DFT results

Crystal & System & Method & Shortest In-Mo distance from the solute [Å] & Bader charge of the In solute [e] & Voronoi volume of the In solute [Å³] \\
\hline
In at the Mo Σ3 (111) symmetric tilt GB with [1-10] tilt axis (bcc) & most stable site, one solute atom per 0.69 nm² & r²SCAN & 2.87 & -0.04 & 19.0 \\